First-principles data

At the r2SCAN meta-GGA level, Ni3MnSe6 [R3] shows a shortest Ni–Se distance of 2.42 Å and a shortest Mn–Se distance of 2.50 Å.